Compound & Space group & Theory & Remark & Energy of mixing from BaSe and CaSe in the Fm-3m structure [meV/atom] \\
\hline
cubic ordered Ba0.75Ca0.25Se & No. 221 & DFT-HSE06 & doubtful: it includes the strain energy of another functional's geometry & 72.65 \\
BaCa3Se4 & Pm-3m & DFT-HSE06 & doubtful: it includes the strain energy of another functional's geometry & 94.19 \\